2H-phase MoS₂ (P63/mmc) with 2% Nb-for-Mo substitution (dopant concentration 3.7×10²⁰ cm⁻³), layered crystal in bulk form, neutral dopant superlattice, r2SCAN+rVV10 cell parameters of the undoped host, SOC excluded
functional: TASK on r2SCAN+rVV10 geometries
remark: not checked against measurements
energy of the conduction valley at K relative to the valley between Γ and K (undoped host): -0.072 eV
change on doping in the energy of the conduction valley at K relative to the valley between Γ and K: 0.009 eV

2H-MoS2 (P63/mmc) with Sb on 1% of the S sites (3.7×10²⁰ cm⁻³), bulk layered crystal, periodic array of neutral dopants, at the undoped r2SCAN+rVV10 lattice, no spin-orbit coupling
functional: TASK on r2SCAN+rVV10 geometries
remark: not checked against measurements
energy of the conduction valley at K relative to the valley between Γ and K (undoped host): -0.072 eV
change on doping in the energy of the conduction valley at K relative to the valley between Γ and K: 0.024 eV

2H-MoS2 (P63/mmc) with Se on 6.25% of the S sites (2.3×10²¹ cm⁻³), bulk layered crystal, periodic array of neutral dopants, at the undoped r2SCAN+rVV10 lattice, no spin-orbit coupling
functional: TASK on r2SCAN+rVV10 geometries
remark: not checked against measurements
energy of the conduction valley at K relative to the valley between Γ and K (undoped host): -0.072 eV
change on doping in the energy of the conduction valley at K relative to the valley between Γ and K: 0.062 eV